First-principles data

EAM (force field) gives NiAu₅Cu₆ (space group Cmmm, orthorhombic) a lowest zone-center optical phonon frequency (negative if imaginary) of 68.59 1/cm.